First-principles data

According to rev-vdW-DF2, Sb2AgTe4 in P3m1 has a DOS within ~0.2 eV of EF of 0.488 states/eV per atom.